Calculated properties

1. Ba4YRu3O12 in Cm: r2SCAN meta-GGA Y-site V_zz -0.27 ×10²¹ V/m², η of the EFG at Y 0.90